Q: What does r2SCAN meta-GGA give for vacancy-mediated Sb diffusion in Ag (space group Fm-3m, no. 225) (Ag-site substitutional–vacancy pair, vacancy also on the Ag site) (remark: not checked against measurements)?
A: The barrier to long-range 3D migration is 0.65 eV, the maximum saddle-point energy of the dopant-moving jumps, with the lowest dopant–vacancy pair as zero is 0.53 eV and the Eb(solute–vacancy), with Eb > 0 for attraction is 0.21 eV.

Task: estimate the r2SCAN meta-GGA result for an extra Rh atom in amorphous GeO2 (charge +1, mean over cells) (remark: not checked against measurements; a learned potential made the glass).
Answer: activation barrier for moving 10 Å from the ground-state site 1.40 eV